DFT results

| Compound | System | Theory | Remark | Result |
|---|---|---|---|---|
| clean anatase TiO₂(101) surface | Cl atom (bonded to Mo; one of 2 alike) of intact adsorbed MoOCl4, 0.86 nm⁻² coverage | r²SCAN ΔSCF on r²SCAN+rVV10 geometries | its lab check passed, but had no case like this; partly dissociated, with a bond stretched by over 18%; at best metastable, as a reacted form is lower; less sure, as electrons probably drifted into a level that the hole pulls down | core-level Cl 2p3/2 binding energy (from the vacuum level of the adsorbate-free surface, calibrated to one measured line) 203.96 eV |
| hydroxylated monoclinic HfO₂ (001) facet with 7.6 μ-OH groups per nm² | Cl atom (in Cl2Hf; bonded to Hf) of the adsorbed product of the step O-H* + O-HfCl3* → (O)2HfCl2* + HCl (earlier: HfCl4 binds at O-H and loses Cl as HCl), 0.95 nm⁻² coverage | PBEsol ΔSCF on r²SCAN+rVV10 geometries | its lab check passed, but had no case like this; the product may have lower forms | core-level Cl 2p3/2 binding energy (from the vacuum level of the adsorbate-free surface, calibrated to one measured line) 203.71 eV |
| clean Ge(100)-p(2×2) with buckled dimers | Cl atom (bonded to B; one of 2 alike) of intact adsorbed BCl3, 0.78 nm⁻² coverage | r²SCAN ΔSCF on r²SCAN+rVV10 geometries | its lab check passed, but had no case like this; partly dissociated, with a bond stretched by over 18%; at best metastable, as a reacted form is lower | core-level Cl 2p3/2 binding energy (from the vacuum level of the adsorbate-free surface, calibrated to one measured line) 203.89 eV |
| bare (0001)-oriented β-Si₃N₄ surface | Cl atom (bonded to Ta, and to Si of the surface; Cl-Ta 2.45 Å, Cl-surface Si 2.24 Å; one of 2 alike) of intact adsorbed TaCl5, 0.67 nm⁻² coverage | HSE06 ΔSCF on r²SCAN+rVV10 geometries | its lab check passed, but had no case like this; the surface is metastable, as it has a lower form; partly dissociated, with a bond stretched by over 18% | core-level Cl 2p3/2 binding energy (from the vacuum level of the adsorbate-free surface, calibrated to one measured line) 206.10 eV |
| Al₂O₃ (amorphous, bare surface) | Cl atom (bonded to Si) of intact adsorbed SiH2Cl2, 0.90 nm⁻² coverage | r²SCAN ΔSCF on r²SCAN+rVV10 geometries | its lab check passed, but had no case like this; one small patch, and a learned potential made the glass; at best metastable, as a reacted form is lower | core-level Cl 2p3/2 binding energy (from the vacuum level of the adsorbate-free surface, calibrated to one measured line) 206.44 eV |
| bare Co(0001) | Cl atom (in Cl3OW; bonded to W, and to 2 Co of the surface) of reacted WOCl4 (split into Cl3OW (on Co) and Cl (on Co)), coverage 1.19 per nm² | PBEsol ΔSCF on r²SCAN+rVV10 geometries | its lab check passed, but had no case like this; other products may be lower | core-level Cl 2p3/2 binding energy (from the Fermi level, calibrated to one measured line) 198.96 eV |
| bare, distorted (100) surface of cubic TaN | Cl atom (bonded to Ta) of intact adsorbed TaCl5, 0.65 nm⁻² coverage | PBEsol ΔSCF on r²SCAN+rVV10 geometries | its lab check passed, but had no case like this; the thin slab distorts; the surface is metastable, as it has a lower form; the slab is probably too thin, so it may be 0.4 eV off; a charge-transfer final state, so the main line may lie higher | core-level Cl 2p3/2 binding energy (from the Fermi level, calibrated to one measured line) 197.82 eV |
| hydroxylated hexagonal La₂O₃(0001) surface at a coverage of 10.0 OH nm⁻² | Cl atom (in Cl5Si2; bonded to Si) of the adsorbed product of the step O-H* + Si2Cl6 → O-Si(SiCl3)Cl2* + HCl (SiCl3 = trichlorosilyl), 0.83 nm⁻² coverage | r²SCAN ΔSCF on r²SCAN+rVV10 geometries | its lab check passed, but had no case like this; one of several forms of this termination; the surface is metastable, as it has a lower form; the product may have lower forms; a little less sure, as it converged slowly | core-level Cl 2p3/2 binding energy (from the vacuum level of the adsorbate-free surface, calibrated to one measured line) 201.88 eV |